Computed values

At the r2SCAN, from the optical spectrum level, orthorhombic YAlGe in Cmcm shows a ħω_p (Drude) of 4.20 eV.

At the r2SCAN+rVV10 level, monoclinic TaTe₂ in C2/m shows an energy width of the hyperbolic regime of 0.00 eV, a C*_ab of 4, a CIELAB lightness of 69, an a* value of 1, a CIELAB yellow-blue coordinate b* of 4 and a smallest principal value of ħω_p of 1.40 eV.